Calculated properties

formula	space group	system	functional	remark	result
(001)-oriented ferroelectric KNbO3 film (P4mm) sandwiched between short-circuited TiN(001) electrodes	-	16 cation planes thick, ending in NbO2 below and KO above, rock-salt TiN strained to fit the film, started as one domain, polarized toward the top interface, polarity named as it started, planes counted from the interface that the polarization points away from	r2SCAN+rVV10	not checked against measurements; the electrode is strained by up to 6.0%; the film split into two opposed domains, so its polarization and field are only means	local density of states at the Fermi energy in cation plane 7 0.80 per eV per cation; local density of states at the Fermi energy in cation plane 8 0.012 per eV per cation; local density of states at the Fermi energy in cation plane 9 1.0 per eV per cation; local density of states at the Fermi energy in cation plane 10 0.012 per eV per cation; local density of states at the Fermi energy in cation plane 11 0.76 per eV per cation; local density of states at the Fermi energy in cation plane 12 0.0084 per eV per cation
rutile TiO2	P42/mnm	Al on Ti's site next to Mg on Ti's site, charge 0, spin 1/2, about C1 symmetry, nucleus: O with 1 Ti at 1.80 Å, 1 Al at 1.85 Å and 1 Mg at 2.04 Å, 2.5 Å from the atom with the most spin	HSE06	a lower, rearranged state exists	principal component of A(¹⁷O) with the smallest absolute value 6.34 MHz; oxygen-17 hyperfine interaction tensor eigenvalue with the middle absolute value 7.74 MHz; largest-magnitude principal value of the ¹⁷O hyperfine tensor -8.51 MHz; A_iso^core(¹⁷O) 4.58 MHz
amorphous mixed oxide of indium, gallium and zinc in the atomic proportions 1:4:1	-	O atom (neighbours Ga at 1.90 Å (which has 4 O), Ga at 1.94 Å (5 O), Ga at 2.06 Å (5 O), Ga at 2.13 Å (5 O); 3.66 Å from the defect) at interstitial H (charge -1; as H on metal; nearest metals Ga at 1.6 Å, Ga at 1.6 Å, Ga at 2.5 Å, Ga at 3.1 Å and Ga at 3.3 Å)	r2SCAN	not checked against measurements; a learned potential made the glass; usually not the lowest form at this charge; includes a lasting rearrangement of the glass; without the cell's charged background, about 0.2 eV higher per unit of positive charge; with the core hole its sign may differ	initial-state O 1s core-level binding energy shift relative to the O average in the defect-free film 0.48 eV; initial-state O 1s core-level shift (CLS) from the same atom's binding energy in the pristine structure 0.49 eV
amorphous SiO2 with an amorphous Al2O3 overlayer	-	O atom (bonded to 3 Al at 1.74 to 1.91 Å; 3.6 Å from the defect's centre; 1.5 Å into the amorphous Al2O3 from the interface) at an O vacancy with added 2 F (charge 0; 0.2 Å into the amorphous Al2O3 from the interface) in a stack	PBEsol ΔSCF on HSE06 geometries	atoms' shifts narrowly missed their lab check; one small model of the interface	O 1s chemical shift relative to the same atom in the absence of the defect -0.38 eV; initial-state part of the defect-induced O 1s BE shift (same atom, with vs. without the defect) -0.41 eV; core-hole screening contribution to the O 1s shift with respect to the same atom in the absence of the defect 0.03 eV
corundum (Al2O3)	-	Pb at the Al position, spin magnetic moments of 0 and 1 μB in charge states +1 and 0, respectively	r2SCAN	such barriers missed their lab check, and real ones can be far lower	electron capture barrier Eb (classical, CCD, initial charge state q = +1) 0.90 eV; Marcus barrier for conduction-band electron capture by the +1 charge state 1.03 eV; classical barrier to hole trapping by the defect in charge state 0, from configuration-coordinate curves 0.91 eV; Marcus barrier for valence-band hole capture by the 0 charge state 0.61 eV
beta-Si3N4	P63/m, hexagonal	missing N atom complexed with C at the Si position, N site, CN = 3 (Si), d_avg = 1.73 Å, M = 0 μB (q = +1), 1 μB (q = 0)	HISS	such barriers missed their lab check, and real ones can be far lower	classical barrier to hole trapping by the defect in charge state 0, from configuration-coordinate curves 1.17 eV; Marcus barrier for valence-band hole capture by the 0 charge state 1.32 eV
Si2Cl6 adsorbed on Si-terminated IrSi(011) (axes b < a < c) precovered with 7.6 Si per nm²	-	in-plane cell area 1.57 nm²	rev-vdW-DF2	-	longest Cl–Si bond in the adsorbed species 2.06 angstrom; d(Si–Si) in the adsorbate 2.37 angstrom
α-cristobalite SiO2(101) with a single-silanol surface concentration of 4.9 × 10¹⁴ cm⁻²	-	reaction O-H* + Si3H8 → O-SiH2(SiH3)* + SiH4 (first ligand exchange), in-plane supercell area of 1.63 nm²	HSE06-D3(BJ)//r2SCAN+rVV10 with a CCSD(T) cluster correction	r2SCAN+rVV10 missed its lab check on barriers	activation energy from the adsorbed state 1.94 eV; E(TS) − E(separated reactants) 1.37 eV; backward activation energy from the adsorbed product complex 2.81 eV; overall energy barrier including desorption (largest rise from any state to a subsequent one) 1.94 eV
zinc-blende GaAs	F-43m	Mn migration by the interstitial mechanism, path: the lowest for long-range travel, charge +1	r2SCAN	a rival form or path lies close; this method missed its lab check	lowest eigenvalue of the saddle-point elastic dipole tensor relative to the orientation-averaged ground state (positive for lattice expansion) -1.6 eV; intermediate principal component of the activation elastic dipole, saddle point minus orientation-averaged ground state (positive if it expands the crystal) 1.7 eV; largest eigenvalue of ΔPij = Pij(saddle) − ⟨Pij(ground state)⟩ averaged over orientations (positive for lattice expansion) 3.0 eV
amorphous gallium-zinc oxide (1:2 Ga:Zn)	-	O atom (bonded to 1 Ga and 3 Zn; 3.34 Å from the defect) at an O vacancy holding two H (charge 0; as two H on metals; the missing O was bonded to 4 Zn; nearest metals Zn at 1.6 Å, Zn at 1.8 Å, Zn at 2.3 Å, Zn at 2.6 Å and Zn at 3.4 Å)	r2SCAN	such values missed their lab check; a learned potential made the glass	C_Q(¹⁷O) -2.88 MHz; EFG asymmetry parameter η 0.56
β-ZrF4(100) with one added ZrF4 unit	-	ligand transfer F* + CCl4 → Cl* + CFCl3, which hands Cl to the added Zr atom (originally bonded to 6 F), surface area of 1.54 nm² per cell	RPBE//r2SCAN+rVV10	not checked against measurements	binding energy of the reactant on the surface before reaction (negative if bound) 0.34 eV; E_rxn, isolated reactants to isolated products 0.34 eV; E(adsorbed products) − E(separated reactants) 0.70 eV; energy change on desorption of the gaseous product -0.36 eV; reaction energy with the surface in its lowest-energy configuration found, separated reactants to separated products 0.14 eV
amorphous In-Ga-Zn oxide (In:Ga:Zn = 1:2:1)	-	H atom (neighbours In at 1.75 Å (which has 5 O), Ga at 1.81 Å (4 O); nearest O at 2.19 and 2.49 Å) at interstitial H (charge -1; as H on metal; nearest metals In at 1.7 Å, Ga at 1.8 Å, Ga at 2.5 Å, Zn at 3.1 Å and Ga at 3.4 Å)	LAK on r2SCAN geometries	such values missed their lab check, which had only other elements; a learned potential made the glass; usually not the lowest form at this charge; includes a lasting rearrangement of the glass	quadrupolar coupling C_Q(²H) 0.066 MHz; EFG asymmetry parameter η 0.47
CaF2	Fm-3m, cubic	F interstitial complexed with Na at the Ca position, q = 0, point group Cs	r2SCAN	the structure may be metastable in r2SCAN; the structure changed as it relaxed	length of the defect's shortest fluorine–fluorine bond in a supercell of 72 sites with one k-point 1.687 angstrom; average Na–F bond length (3 bonds of the defect Na, 72-site supercell, single k-point) 2.201 angstrom; net integrated spin magnetization 0 μB
monoclinic ZrO2	-	Ta at the Zr position complexed with C at the O position, charge 0, spin 1/2, on the O site with 4 Zr at a mean 2.21 Å, about C1 symmetry, nucleus: Ta with 6 O at 1.95 to 2.28 Å and 1 C at 2.04 Å, part of the defect, 2.04 Å from the atom with the most spin	PBEsol on HSE06 geometries	transition-metal guests' couplings missed their lab check; this charge is never the stable one; the isotropic part lacks core polarization	¹⁸¹Ta anisotropic hyperfine parameter b (A∥ = a + 2b) 3.36 MHz
WSi2	I4/mmm, tetragonal	Zr diffusing by the vacancy mechanism, occupying the W lattice site, associated with a missing W atom	optB86b-vdW on r2SCAN geometries	not checked against measurements; may not be converged with the cell's size	solute–vacancy binding energy (positive = attractive) 0.08 eV
β-Ga2O3	-	missing Ga atom complexed with F at the O position, Ga site with 4 O neighbours at a mean 1.84 Å and O site with 3 Ga neighbours at a mean 1.91 Å, magnetic moment 1 μ_B at q = -1 and 0 μ_B at q = -2, metastable configuration at q = -2	HSE06	such barriers missed their lab check, and real ones can be far lower	electron capture barrier Eb (classical, CCD, initial charge state q = -1) 0.09 eV; Marcus barrier for conduction-band electron capture by the -1 charge state 0.10 eV
diamond cubic Si	-	Sb at a substitutional site complexed with S at a substitutional site, spin magnetic moments of 0 and 1 μB in charge states +1 and 0, respectively	HISS	it has rearranged away from the named sites; depends on the cell's size; from an extrapolated curve; such barriers missed their lab check, and real ones can be far lower	electron capture barrier Eb (classical, CCD, initial charge state q = +1) 0.01 eV
H_i near the Al2SiO5/GaN(0001) interface	-	2.4 Å into the GaN from interface 2, the N face, (000-1), of GaN against Al2SiO5, bonded to 1 Ga + 1 N at charge +1, bonded to 2 Ga at charge -1	r2SCAN	one site in one model; one charge is only metastable; the same calculation in HSE06 missed its lab check	+1/0 trap level above the GaN valence band edge 3.86 eV; +1/-1 trap level above the GaN valence band edge 2.60 eV
amorphous indium-zinc oxide (2:1 In:Zn)	-	In atom (with a share of the trapped electrons; neighbours O at 2.11, 2.14, 2.17 and 2.19 Å; nearest metal In at 2.92 Å; 4.39 Å from the defect) at interstitial H (charge -1; as a hydroxyl; nearest metals Zn at 2.5 Å, Zn at 2.6 Å, Zn at 2.6 Å, In at 2.7 Å and In at 2.8 Å)	r2SCAN ΔSCF	not checked against measurements; a learned potential made the glass; it may ionize in a larger cell; metals trap two of the electrons, and in HSE06 such forms are almost never as stable as charge +1; without the cell's charged background, about 0.2 eV higher per unit of positive charge	In 3d binding energy relative to the average for indium in the defect-free film -0.18 eV
V_O–H complex near the SiO2/polar GaN interface	-	SiO2/GaN interface #2 (N-polar, (000-1)), 1.4 Å on the amorphous SiO2 side	HISS	one site in one model; one charge is only metastable; the passivant doesn't stay bonded at the defect; the same calculation in HSE06 missed its lab check	+1/0 trap level above the GaN valence band edge 4.77 eV
a bilayer of ZrSSe (S-Zr-Se from the bottom) on GaSe sliding from AbbA BaC to AbbA CbA stacking	-	sites lettered from the bottom, anions in capitals, strained to a common lattice	r2SCAN+rVV10	not checked against measurements; the shear stress is rough	peak interlayer shear stress (out of AbbA CbA stacking) 343 MPa
amorphous gallium-zinc oxide (5:1 Ga:Zn)	-	Ga atom (bonded to 4 O; 3.85 Å from the defect) at an O vacancy with one H 2.0 Å away (charge -1; as H on metal; the missing O was bonded to 3 Ga; the metals nearest to the vacant site are Ga at 1.2 Å, Ga at 1.5 Å, Ga at 2.9 Å, Ga at 3.3 Å and Ga at 3.5 Å)	r2SCAN	not checked against measurements; a learned potential made the glass; metals trap two of the electrons; includes a lasting rearrangement of the glass; without the cell's charged background, about 0.2 eV higher per unit of positive charge; with the core hole its sign may differ	initial-state Ga 1s core-level binding energy shift relative to the Ga average in the defect-free film 0.07 eV; initial-state Ga 1s core-level shift (CLS) from the same atom's binding energy in the pristine structure 0.00 eV
diamond(111), with one H on each top C atom	-	recoil ejection of C from the surface, outward kick perpendicular to the surface on the C atom (4 C-C surface bonds, 1.59 Å below the top atom), 0.88 nm² supercell at 0 K, one trajectory after 25.55 eV recoil	r2SCAN molecular dynamics	-	peak magnitude of the restoring force acting on the C recoil 12.63 eV/Å; carbon height increase Δh at peak force 1.51 angstrom; ejection angle from the surface normal as the C clears the surface 5 °; parallel kinetic energy E∥ of C on clearing the surface 0.01 eV; total kinetic energy of the slab atoms at the moment the C comes clear 6.32 eV; maximum substrate atom displacement at the moment of C escape 0.27 angstrom
HfSiO4	I41/amd, tetragonal	missing O atom complexed with F at the O position, 0 charge state, S = 1/2, symmetry close to Cs	HSE06	this charge is never the stable one	spin population summed over all F atoms 0.06 electrons; spin population summed over all Hf atoms 0.26 electrons; spin population summed over all O atoms 0.24 electrons; spin population summed over all Si atoms 0.44 electrons
amorphous SrTiO3	-	reaction Ti-O + H2 → Ti-H + H-O of one molecule with one Ti-O bond, at one 1.98 Å bond picked for a low transition state, with the attacked Ti bonded to 5 O, and the leaving O to 3 Ti and 1 Sr at angles of 96°, 107° and 156° to the bond	rev-vdW-DF2 on r2SCAN+rVV10 geometries	barely checked against measurements; a learned potential made the glass; other bonds change too; probably about 0.2 eV too low, to judge by coupled cluster on molecules; the search is unsure in glasses with a metal; reducing the cations instead may be far more favourable; includes the molecule's move from another atom, where it may react more easily; the attacked bond doesn't fully break	transition-state energy above the molecule's lowest state beside the bond 0.47 eV
Si2H6* → 2 SiH3* reaction on the silicon-terminated (111) surface of the C54 polymorph of TiSi2 carrying 10.3 CH3 nm⁻²	-	in-plane cell area 1.36 nm²	r2SCAN+rVV10//rev-vdW-DF2	the same calculation in rev-vdW-DF2 missed its lab check on clean surfaces' barriers; the layer has a lower arrangement that the search missed; the barrier may be too high, as the path starts above the reactants' lowest state; the surface itself rearranges; the program warned about an electronic state; counts from the reactant's rearranged layer; the top may be too high, as its layer is in a higher form than the reactant's; may include a further rebuilding of the surface; the barrier may be too low, as DFT didn't follow the whole path	transition-state level on the energy profile, with the gas-phase reactant as zero 3.26 eV
AlN	P63mc, hexagonal	Ca replacing Al at an edge-type threading dislocation with an a-type Burgers vector, Burgers vector 1/3⟨11-20⟩, line along [0001], glide plane (1-100), core structure: 4 ring, one defect per 10.0 Å of line	r2SCAN	-	shortest bond length of Ca at the dislocation core in the -1 charge state 2.34 angstrom; q_Löwdin(Ca) at the dislocation core, defect charge q = -1 1.82 e; distance r from the core center, most stable site, charge state -1 0.5 angstrom; ΔV/V (Voronoi) of its most favorable site in the clean core (q = -1) 8.5 %
ordered Hf0.5Zr0.5O2	Pc, monoclinic	Ta at the Hf position complexed with F at the O position, polar orthorhombic phase, Hf and Zr in alternate (001) planes, charge -1, spin 1/2, on the O site with 2 Hf and 2 Zr at a mean 2.19 Å, about C1 symmetry, nucleus: Zr with 6 O at 1.99 to 2.29 Å and 1 F at 2.33 Å, 3.88 Å from the atom with the most spin	HSE06	hardly checked against measurements for such a metal; this charge is never the stable one; the isotropic part is numerically unsure by about 3 MHz; the isotropic part lacks core polarization	isotropic component of the ⁹¹Zr hyperfine tensor -8.28 MHz
bond-breaking step that turns adsorbed CH3CH into adsorbed CH2CH plus hydrogen adatom on Si/Ti-terminated Ti5Si3(0001)	-	-	rev-vdW-DF2	not checked against measurements; the program warned about an electronic state	reaction energy relative to isolated adsorbed species, without coadsorbate interactions -1.06 eV
product complex of the gas-phase abstraction Al(CH3CH(CH3)O)(CH3)2 + O → Al(CH3CH(CH3)O)(CH2)(CH3) + OH	-	triplet spin state	PBE0-D3(BJ)//ωB97X-D3(BJ)	not checked against measurements	298 K enthalpy referenced to the isolated reactants -225.1 kJ mol⁻¹
Mo atom dissolved interstitially in amorphous SrTiO3	-	charge q = +5, EF − E_VBM = Eg/2, mean of the per-cell minimum-energy sites	HSE06 on r2SCAN geometries	not checked against measurements; a learned potential made the glass	solution energy relative to an isolated Mo atom -6.41 eV
TiN	Fm-3m	cleavage through a sheet of interstitial B in the (100) plane, 2.79 B per nm² or 1 per 4 primitive cells of the plane, neutral cell, cut between atomic planes 2.12 Å apart, with Ti and N outermost on both sides	r2SCAN	not checked against measurements	change in rigid work of separation per B atom relative to the pure crystal -1.76 eV; peak tensile stress in unrelaxed cleavage 28.7 GPa; relative change in peak traction with respect to the pure crystal -10.5 %